Na atom dissolved interstitially in amorphous Na2Si2O5, charge +1, Fermi level at mid-gap, mean over cells' lowest sites
functional: HSE06 on r²SCAN geometries
remark: not checked against measurements; a learned potential made the glass
solution energy (against a free Na atom): -2.54 eV

an extra Co atom in organosilicate glass (SiCOH) with one methyl group to each Si, charge +2, Fermi level at mid-gap, mean over cells' lowest sites
functional: DFT-r2SCAN
remark: not checked against measurements; the glass is a bond-switching model
solution energy (against bulk Co): 4.81 eV
solution energy (against a free Co atom): 0.18 eV

cubic platinum dialuminide [Fm-3m], V_Pt–C complex, C next to 8 Al, including the vacancy's formation, C taken from CH4 with release of H2, removed Pt referred to the pure element
functional: PBEsol on rescaled r²SCAN geometries
remark: not checked against measurements
solution energy (without zero-point energy): 5.01 eV
solution energy (with zero-point energy from r2SCAN): 4.39 eV

amorphous Zr2Al2O7, one H2O molecule, at one cell's lowest site, centred 2.37 Å from the nearest atom of the undisturbed glass, closest contact H to O 1.56 Å
functional: r²SCAN+rVV10
remark: not checked against measurements; a learned potential made the glass; for the intact gas, which may also react with the glass
solution energy (from the free gas, negative if bound): -0.69 eV
zero-point correction to the solution energy: 0.13 eV

Na atom dissolved interstitially in amorphous Zr2Al2O7, charge +1, Fermi level at mid-gap, mean over cells' lowest sites
functional: DD-PBE0 on r²SCAN geometries
remark: not checked against measurements; a learned potential made the glass
solution energy (against a free Na atom): -2.51 eV

tetragonal Ta4N5 [I4/m], Ta-site Si, rich limits set by the pure elements or spontaneous vacancies, ignoring other compounds
functional: PBEsol on r²SCAN geometries
remark: not checked against measurements
solution energy (Ta-rich, Si from bulk Si): 2.61 eV
solution energy (N-rich, Si from bulk Si): -0.23 eV

cubic zirconium carbide [Fm-3m], Zr-site Cu, rich limits set by the pure elements or spontaneous vacancies, ignoring other compounds
functional: PBEsol on r²SCAN geometries
remark: not checked against measurements
solution energy (Zr-rich, Cu from bulk Cu): 6.27 eV
solution energy (C-rich, Cu from bulk Cu): 5.31 eV

hexagonal pentatitanium trisilicide [P63/mcm], Ru interstitial
functional: PBEsol on r²SCAN geometries
remark: not checked against measurements
solution energy (against bulk Ru): 1.11 eV